{"compound": "InGa5P6", "space_group": "P2", "system": "neutral P vacancy (next to 3 Ga and 1 In), 24-atom cell, from the pure elements", "method": "MACE-MPA-0 (machine-learned potential)", "formation enthalpy [eV]": 2.26}
{"compound": "Ag3Sc2", "space_group": "No. 139", "system": "neutral antisite scandium on the silver sublattice (ScAg) (next to 6 Ag and 8 Sc), 25-atom cell, Sc-rich", "method": "hybrid DFT (HSE06)", "remark": "doubtful: it includes the strain energy of another functional's geometry", "formation enthalpy [eV]": 0.69}
{"compound": "Ga4In3ZnBa2", "space_group": "No. 115", "system": "neutral indium vacancy (VIn) (4-fold site), 30-atom cell, from the pure elements", "method": "PET-OMat-S (machine-learned potential)", "formation enthalpy [eV]": 1.01}
{"compound": "VCr2AlB4", "space_group": "Pmmm", "system": "neutral Al vacancy, 32-atom cell, from the pure elements", "method": "optPBE-vdW", "remark": "doubtful: it includes the strain energy of another functional's geometry", "formation enthalpy [eV]": 2.96}
{"compound": "AlGa2InAs4", "space_group": "No. 38", "system": "neutral antisite gallium on the arsenic sublattice (GaAs) (next to 2 Ga and 2 In), 64-atom cell, from the pure elements", "method": "r2SCAN+SOC", "remark": "doubtful: it includes the strain energy of another functional's geometry", "formation enthalpy [eV]": 2.16}
{"compound": "SnPb3Se3Te", "space_group": "No. 99", "system": "neutral lead vacancy (VPb) (site 2 of 3), 32-atom cell, from the pure elements", "method": "rVV10", "formation enthalpy [eV]": 1.78}
{"compound": "AlInB2N4", "space_group": "No. 25", "system": "neutral boron vacancy (VB), 32-atom cell, from the pure elements", "method": "DFT (PBEsol)", "remark": "doubtful", "formation enthalpy [eV]": 5.10}
{"compound": "InRh2Nb2Sb", "space_group": "No. 122", "system": "neutral antisite rhodium on the indium sublattice (RhIn), 24-atom cell, from the pure elements", "method": "DFT (r2SCAN)", "formation enthalpy [eV]": 2.72}
{"compound": "WTaSe2Te2", "space_group": "No. 156", "system": "neutral tantalum vacancy (VTa) (next to 6 Se), 36-atom cell, from the pure elements", "method": "r2SCAN-L", "remark": "doubtful: it includes the strain energy of another functional's geometry", "formation enthalpy [eV]": 3.47}
{"compound": "Hf2Se3Te", "space_group": "No. 12", "system": "neutral oxygen at an interstitial site (O_{i}), 24-atom cell, from the pure elements", "method": "r2SCAN+D3(BJ)", "remark": "doubtful", "formation enthalpy [eV]": -1.65}
{"compound": "PtBa2LiO6", "space_group": "No. 225", "system": "neutral barium vacancy (VBa), 40-atom cell, from the pure elements", "method": "LAK", "remark": "doubtful: it includes the strain energy of another functional's geometry", "formation enthalpy [eV]": 9.74}
{"compound": "In3Rh2Ti3", "space_group": "No. 189", "system": "neutral boron at an interstitial site (B_{i}), 24-atom cell, from the pure elements", "method": "DFT (PBEsol)", "formation enthalpy [eV]": 0.87}
{"compound": "ZnCdMg2Se4", "space_group": "No. 8", "system": "neutral native cadmium interstitial (Cd_{i}), 32-atom cell, from the pure elements", "method": "SevenNet-0 (machine-learned potential)", "formation enthalpy [eV]": 1.65}
{"compound": "NbNiGe2", "space_group": "No. 129", "system": "neutral native niobium interstitial (Nb_{i}), 32-atom cell, from the pure elements", "method": "hybrid DFT (HSE06)", "remark": "doubtful: it includes the strain energy of another functional's geometry", "formation enthalpy [eV]": 5.05}
{"compound": "TaNbInC", "space_group": "P-6m2", "system": "neutral C vacancy, 32-atom cell, from the pure elements", "method": "hybrid DFT (HSE06)", "remark": "doubtful: it includes the strain energy of another functional's geometry", "formation enthalpy [eV]": 2.49}
{"compound": "Pt9CuSn2", "space_group": "P4/mmm", "system": "neutral Cu-on-Pt antisite (site 3 of 4), 24-atom cell, from the pure elements", "method": "DFT (r2SCAN)", "formation enthalpy [eV]": 0.05}
{"compound": "Lu2CaO4", "space_group": "No. 227", "system": "neutral lutetium vacancy (VLu), 28-atom cell, from the pure elements", "method": "DFT (LDA)", "remark": "doubtful: it includes the strain energy of another functional's geometry", "formation enthalpy [eV]": 13.38}
{"compound": "MoNb2TaS8", "space_group": "No. 8", "system": "neutral antisite tantalum on the niobium sublattice (TaNb) (site 1 of 2), 24-atom cell, from the pure elements", "method": "rVV10", "formation enthalpy [eV]": 0.04}
{"compound": "HfSn3S6Se2", "space_group": "C2/m", "system": "neutral S-on-Se antisite, 24-atom cell, from the pure elements", "method": "PET-MAD-S 1.6 (machine-learned potential)", "formation enthalpy [eV]": -0.24}
{"compound": "InAl4P4Sb", "space_group": "R3m", "system": "neutral Sb vacancy, 40-atom cell, from the pure elements", "method": "SevenNet-l3i5 (machine-learned potential)", "formation enthalpy [eV]": 1.77}
{"compound": "Ga2In2Se3Te", "space_group": "No. 6", "system": "neutral selenium vacancy (VSe) (site 2 of 6), 32-atom cell, from the pure elements", "method": "r2SCAN-L", "remark": "doubtful: it includes the strain energy of another functional's geometry", "formation enthalpy [eV]": 2.36}
{"compound": "GaNi2Pt", "space_group": "No. 119", "system": "neutral antisite platinum on the nickel sublattice (PtNi) (site 2 of 2), 32-atom cell, from the pure elements", "method": "MS-PBEl", "remark": "doubtful: it includes the strain energy of another functional's geometry", "formation enthalpy [eV]": 0.21}
{"compound": "Ga5AlN5As", "space_group": "Cm", "system": "neutral N vacancy (site 2 of 5), 36-atom cell, from the pure elements", "method": "DFT (r2SCAN)", "formation enthalpy [eV]": 3.56}
{"compound": "GaCuLaMg", "space_group": "No. 216", "system": "neutral antisite gallium on the magnesium sublattice (GaMg), 32-atom cell, from the pure elements", "method": "DFT (r2SCAN)", "formation enthalpy [eV]": 0.21}